First-principles data

compound; space group; functional; remark; B/G ratio; P-wave velocity VP [km s⁻¹]; sound velocity vT (shear mode) [km s⁻¹]; Debye sound velocity vD [km s⁻¹]; Debye temperature [K]; minimum phonon thermal conductivity [W/m-K]
orthorhombic TiFeSi; Amm2; r2SCAN; metallic, and in good metals electrons carry most of the heat; 1.59; 7.25; 4.24; 4.70; 593; 1.6